According to HSE06 + SOC, In0.125Al0.875N/GaN on ZnO(0001) (remark: this method failed a lab check: barrier for holes) has a valence-band offset (In0.125Al0.875N minus GaN) of -0.417 eV.
According to a dielectric-dependent hybrid + SOC, BaTi0.5Zr0.5O3/BaZrO3 on La0.5Bi0.5LuO3(001) has a valence-band offset (BaTi0.5Zr0.5O3 minus BaZrO3) of 0.395 eV, a computed E_g(BaTi0.5Zr0.5O3) of 3.96 eV and a computed E_g(BaZrO3) of 5.23 eV.